optB88-vdW//rev-vdW-DF2 run on CH3N(a) → CH3(a) + N(a) on CoAl(110)-Al/Co (remark: not checked against measurements) finished: energy of reaction with all species adsorbed separately = 0.06 eV
optB88-vdW//rev-vdW-DF2 run on Al(C2H5)* → Al* + C2H5* on the Al/Ni-terminated NiAl(110) surface (remark: this method puts whole depositions too far uphill) finished: energy of reaction with all species adsorbed separately = 1.20 eV
RPBE//rev-vdW-DF2 run on N2O* → N2* + O* on Ru(0001) precovered with 7.9 CO/nm², A = 1.02 nm² (remark: not checked against measurements) finished: energy of reaction with all species adsorbed separately = -2.13 eV
r2SCAN+rVV10//rev-vdW-DF2 run on SiFCH3* → SiCH3* + F* on W(110) (remark: not checked against measurements) finished: energy of reaction with all species adsorbed separately = -0.58 eV